Simulation summary

- Ti2Ni2Au (P4/mbm): SevenNet-l3i5 (machine-learned potential) volume 14 A^3/atom
- Na3Ba3As2Bi (P-62m), under 3 GPa: PET-OMat-S (machine-learned potential) volume 30 A^3/atom